Crystal  Symmetry  Functional  Average volume per atom [Å³/atom]
Be2Ni3Si4  Imm2  DFT-r2SCAN  12